{"formula": "rutile germanium(IV) oxide", "case": "Al-Al pair (Al_{Ge}–Al_{Ge}), charge -1, spin 1/2, about Cs symmetry, nucleus: Ge with 6 O at 1.84 to 1.97 Å, 1.97 Å from the atom with the most spin", "xc": "r2SCAN on HSE06 geometries", "quadrupole coupling eQVzz/h of ⁷³Ge [MHz]": 18.8, "net spin on the atom (in its Voronoi cell) [electrons]": -0.008}